Simulation summary

tetragonal LaBi₂Cu₂O₄S₂ in I4/mmm
functional: r²SCAN+rVV10
states at the Fermi level: 0.37 per eV per atom

trigonal Cs₂PtHgH₆ in P3̄m1
functional: r2SCAN meta-GGA
nearest neighbours (Pt–H): 1.64 Å
nearest neighbours (Cs–H): 3.09 Å
nearest neighbours (Hg–H): 3.37 Å

eta-Fe₅Si₃
functional: r2SCAN meta-GGA
resistivity times mean free path along worst axis: 40.9 ×10⁻¹⁶ Ω m²

orthorhombic V₂Ru₅Ge in Pbam
functional: r2SCAN meta-GGA
electrons per atom (filled shells, V 3d): 3.7
band centre from the Fermi level (filled shells, V 3d): -2.54 eV
electrons per atom (filled shells, Ru 4d): 7.3
band centre from the Fermi level (filled shells, Ru 4d): -2.94 eV
electrons per atom (filled shells, Ge 4s): 1.3
band centre from the Fermi level (filled shells, Ge 4s): -10.12 eV